DFT results

When the (1 0 0) surface plane of Al4InPSb4 (I-4) (19.2 Å slab) is calculated with r²SCAN+D3(BJ) (remark: doubtful: it includes the strain energy of another functional's geometry), the E_surf is 1.2 J m⁻².
When the (1 0 1) surface plane of Cu4La5Zn (P4/mmm) (14.1 Å slab) is calculated with GGA-PBEsol, the E_surf is 1.1 J m⁻².